formula & space group & method & remark & magnetic moment [μB/atom] \\
\hline
BaLaO & P4/nmm & DFT-r2SCAN & the magnetic order is undecided & 0.0 \\
Ag2 Hg1 S3 Se1 Si1 & #7 & DFT-r2SCAN & - & 0.0 \\
Au1 Cd11 Hg12 O24 & #12 & DFT-r2SCAN & the magnetic order is undecided & 0.0 \\
gamma-indium sesquiselenide & - & r2SCAN+rVV10 & - & 0.0 \\
Bi1 F1 S2 Sr1 & #129 & HSE06+D3 & - & 0.0 \\
Al8 Be7 Fe1 N24 Si8 & #1 & DFT-r2SCAN & the magnetic order is undecided & 0.1 \\
Ba7 O32 Pb1 Sr8 & #1 & DFT-r2SCAN & - & 0.0 \\
Ge7 Hf1 O40 Sr24 & #44 & r2SCANh & - & 0.0 \\
C1 Cu1 V2 & #194 & DFT-r2SCAN & - & 0.0 \\
alpha-ThSi2-type lanthanum disilicide & - & DFT-r2SCAN & - & 0.0 \\
molybdic anhydride (MoO3) & #60 & DFT-HSE06 & - & 0.0 \\
F6 Li2 Pd1 & #136 & r2SCAN+rVV10 & - & 0.0 \\